Na4CdZnSi4O12 (C2) / r²SCAN / field gradient Vzz (Cd) -5.63 ×10²¹ V/m² / field gradient's asymmetry (Cd) 0.28 / field gradient Vzz (Zn) -1.92 ×10²¹ V/m² / field gradient's asymmetry (Zn) 0.39 / quadrupole coupling size (Zn) 5.66 MHz / highest NQR line (Zn) 1.65 MHz
Eu₃Pd₄P₄ (Pmmm) / r²SCAN / electrons per atom (filled shells, Eu 5d) 1.7 / electrons per atom (filled shells, Eu 4f) 6.8 / band centre from the Fermi level (filled shells, Eu 4f) -0.28 eV / electrons per atom (filled shells, Pd 4d) 9.2 / band centre from the Fermi level (filled shells, Pd 4d) -3.44 eV / electrons per atom (filled shells, P 3p) 3.6
KFeNpN₃ (P1̄) / r²SCAN / electrons per atom (filled shells, Np 5f) 3.9 / band centre from the valence band top (filled shells, Np 5f) -1.22 eV / electrons per atom (filled shells, N 2p) 3.9 / band centre from the valence band top (filled shells, N 2p) -3.33 eV
NbNi2Te2Se (P21/m) / r²SCAN+rVV10 / shear modulus 20.7 GPa / Young's modulus 52.6 GPa / Poisson ratio 0.27 / density 7.01 g/cm³ / hydrostatic bulk modulus 31.9 GPa / universal anisotropy index 2.6